{"compound": "ZrCuSiAs", "space_group": "P4/nmm", "method": "DFT-r2SCAN", "phonon-limited resistivity at 300 K along the best direction [μΩ cm]": 13.66, "ratio of the highest to the lowest resistivity by direction": 3.27, "phonon-limited resistivity at 77 K by Ziman's formula in r2SCAN [μΩ cm]": 1.61, "rise of the phonon-limited resistivity with temperature at 300 K in r2SCAN [% per K]": 0.402, "Drude lifetime of the electrons at 300 K in r2SCAN [fs]": 24.8, "plasma energy in r2SCAN [eV]": 3.33}
{"compound": "BaMgAl2Si", "space_group": "I4mm", "method": "DFT-PBEsol", "phonon-limited resistivity at 300 K along the best direction [μΩ cm]": 45.48, "ratio of the highest to the lowest resistivity by direction": 4.04, "phonon-limited resistivity at 77 K by Ziman's formula [μΩ cm]": 10.39, "rise of the phonon-limited resistivity with temperature at 300 K [% per K]": 0.362, "Drude lifetime of the electrons at 300 K [fs]": 12.6, "plasma energy in PBEsol [eV]": 2.53}
{"compound": "ZrGe", "space_group": "Cmcm", "method": "DFT-PBEsol", "phonon-limited resistivity at 300 K along the best direction [μΩ cm]": 18.68, "ratio of the highest to the lowest resistivity by direction": 1.15, "phonon-limited resistivity at 77 K by Ziman's formula [μΩ cm]": 2.78, "rise of the phonon-limited resistivity with temperature at 300 K [% per K]": 0.37, "Drude lifetime of the electrons at 300 K [fs]": 21.6, "plasma energy in PBEsol [eV]": 3.34}
{"compound": "Li2MgIrSi", "space_group": "R3m", "method": "DFT-PBEsol", "phonon-limited resistivity at 300 K along the best direction [μΩ cm]": 7.52, "ratio of the highest to the lowest resistivity by direction": 15.91, "phonon-limited resistivity at 77 K by Ziman's formula [μΩ cm]": 1.53, "rise of the phonon-limited resistivity with temperature at 300 K [% per K]": 0.39, "Drude lifetime of the electrons at 300 K [fs]": 19.6, "plasma energy in PBEsol [eV]": 4.78}
{"compound": "PrNi2Si2", "space_group": "I4/mmm", "method": "DFT-r2SCAN", "phonon-limited resistivity at 300 K along the best direction [μΩ cm]": 13.62, "ratio of the highest to the lowest resistivity by direction": 1.76, "phonon-limited resistivity at 77 K by Ziman's formula in r2SCAN [μΩ cm]": 2.89, "rise of the phonon-limited resistivity with temperature at 300 K in r2SCAN [% per K]": 0.37, "Drude lifetime of the electrons at 300 K in r2SCAN [fs]": 10.7, "plasma energy in r2SCAN [eV]": 4.89}
{"compound": "Pt5HgAs", "space_group": "P4/mmm", "method": "DFT-PBEsol", "phonon-limited resistivity at 300 K along the best direction [μΩ cm]": 14.70, "ratio of the highest to the lowest resistivity by direction": 1.08, "phonon-limited resistivity at 77 K by Ziman's formula [μΩ cm]": 3.13, "rise of the phonon-limited resistivity with temperature at 300 K [% per K]": 0.35, "Drude lifetime of the electrons at 300 K [fs]": 15.6, "plasma energy in PBEsol [eV]": 4.56}
{"compound": "SrPd2Ge2", "space_group": "I4/mmm", "method": "DFT-r2SCAN", "phonon-limited resistivity at 300 K along the best direction [μΩ cm]": 24.75, "ratio of the highest to the lowest resistivity by direction": 1.40, "phonon-limited resistivity at 77 K by Ziman's formula in r2SCAN [μΩ cm]": 6.39, "rise of the phonon-limited resistivity with temperature at 300 K in r2SCAN [% per K]": 0.345, "Drude lifetime of the electrons at 300 K in r2SCAN [fs]": 5.4, "plasma energy in r2SCAN [eV]": 5.43}
{"compound": "TiNbS2", "space_group": "P-6m2", "method": "DFT-PBEsol", "phonon-limited resistivity at 300 K along the best direction [μΩ cm]": 12.96, "ratio of the highest to the lowest resistivity by direction": 1.37, "phonon-limited resistivity at 77 K by Ziman's formula [μΩ cm]": 1.31, "rise of the phonon-limited resistivity with temperature at 300 K [% per K]": 0.41, "Drude lifetime of the electrons at 300 K [fs]": 14.6, "plasma energy in PBEsol [eV]": 4.60}
{"compound": "Zr2BS MAX phase", "method": "DFT-PBEsol", "phonon-limited resistivity at 300 K along the best direction [μΩ cm]": 23.98, "ratio of the highest to the lowest resistivity by direction": 3.72, "phonon-limited resistivity at 77 K by Ziman's formula [μΩ cm]": 3.11, "rise of the phonon-limited resistivity with temperature at 300 K [% per K]": 0.42, "Drude lifetime of the electrons at 300 K [fs]": 9.7, "plasma energy in PBEsol [eV]": 4.00}
{"compound": "W2SiP", "space_group": "P-6m2", "method": "DFT-PBEsol", "phonon-limited resistivity at 300 K along the best direction [μΩ cm]": 12.38, "ratio of the highest to the lowest resistivity by direction": 1.42, "resistivity at 300 K of a square wire 8 nm wide [μΩ cm]": 23.0}
{"compound": "La2ScBi3Te2", "space_group": "I4/mmm", "method": "DFT-PBEsol", "phonon-limited resistivity at 300 K along the best direction [μΩ cm]": 11.39, "ratio of the highest to the lowest resistivity by direction": 7.11, "phonon-limited resistivity at 77 K by Ziman's formula [μΩ cm]": 3.24, "rise of the phonon-limited resistivity with temperature at 300 K [% per K]": 0.35, "Drude lifetime of the electrons at 300 K [fs]": 15.5, "plasma energy in PBEsol [eV]": 4.45}
{"compound": "HfZrN2", "space_group": "R-3m", "method": "DFT-PBEsol", "phonon-limited resistivity at 300 K along the best direction [μΩ cm]": 12.06, "ratio of the highest to the lowest resistivity by direction": 1.18, "resistivity at 300 K of a square wire 8 nm wide [μΩ cm]": 20.8}